Calculated properties

Crystal & Space group & Functional & E$_{form}$ [eV per atom] \\
\hline
LiAu2Sn & Fm-3m & hybrid DFT (HSE06) & -0.37 \\
BaPdBiO$_6$ & No. 149 & hybrid DFT (HSE06) & -0.92 \\
MgHf3C & Pm-3m & DFT (r2SCAN) & -0.39 \\
ordered AgAlSe$_{1.5}$Te$_{0.5}$ & No. 5 & PET-OMAD-S (machine-learned potential) & -0.49 \\
ordered Ba$_{0.25}$Sr$_{0.25}$Ca$_{0.5}$O & No. 65 & DFT (PBEsol) & -2.75 \\
AgBa$_{2}$N & R3m & DFT (r2SCAN) & -0.42 \\
Rb$_3$TaTeSePo$_2$ & No. 8 & rev-vdW-DF2 & -0.74 \\
SrLaAg$_2$Si$_2$ & No. 164 & DFT (r2SCAN) & -0.51 \\